Simulation summary

r2SCAN gives the (010) surface of SrIrIn2 (Cmcm) a WF of 2.38 eV. r2SCAN predicts that BiS6Y3 (P21/m) has a theoretical density of 4.62 g/cm^3, a decomposition energy (negative if stable) of 24 meV per atom and an energy of cohesion of 5.13 eV/atom.